Simulation summary

r2SCAN meta-GGA gives SnRuLa₃ (Pm3̄m) (at a pressure of 4 GPa) an average volume per atom of 30.1 Å3/atom.

HSE06 hybrid DFT predicts that AlHf₂O (P6₃/mmc) has a theoretical energy band gap of 0.00 eV.

GGA-PBEsol gives Gd₃CdO (R3̄m) (uniaxial strain ε = -2% along [0001]) a max. atomic spin moment ms of 6.938 Bohr magnetons, a total energy per atom referenced to zero strain of 3.107 meV/atom and an applied uniaxial stress (σ > 0 for tension) of -2.297 GPa.

HSE06+D3 gives C₄Br₄S₃ (P1̄) a theoretical direct band gap of 2.781 eV.

TM predicts that Ir₃NbV₂ (P4/mmm) has an E_form of -0.51 eV per atom.

SevenNet-0 (machine-learned potential) gives Mn₄LaCaAs₄ (P4/mmm) a bulk modulus of 50 GPa.

HSE06 hybrid DFT predicts that ZnMg₅S₂Te₄ (Cm) has a theoretical direct band gap of 2.622 eV.

GGA-PBEsol predicts that HfY₃O (Pm3̄m) has a bulk modulus of 84 GPa.

rev-vdW-DF2 gives ordered Hf₀.₂₅Ti₀.₇₅Si (Pmmm) a N(E) within ~0.2 eV of EF of 0.565 states/eV per atom.

MACE-MPA-0 (machine-learned potential) gives AlFeCu₂O₄ (P312) a transverse elastic wave velocity in the polycrystal of 3.232 km s⁻¹ and a ΘD (elastic) of 480.2 K.

r2SCAN+rVV10 predicts that AlFe₆Ge (P4/mmm) (remark: doubtful: it includes the strain energy of another functional's geometry) has an E_form of -0.13 eV per atom.

SevenNet-l3i5 (machine-learned potential) gives HfSmSi (I4/mmm) (remark: without LO-TO splitting) a highest Γ-point phonon frequency of 240 1/cm.

GGA-PBEsol predicts that TaNbGe (P-62m) has an average volume per atom of 16.6 Å3/atom.

r2SCAN+SOC predicts that CdHgSe2 (R-3m) (remark: doubtful: it includes the strain energy of another functional's geometry) has an energy relative to the P4/mmm ordering of 19.68 meV/atom.

GGA-PBEsol predicts that Pb4Sn2STe5 (P3m1) has an average volume per atom of 31.2 Å3/atom.

r2SCAN+D3(BJ) predicts that C32H16O6 (P21/c) has a maximum first-shell bond length around carbon of 1.476 angstrom.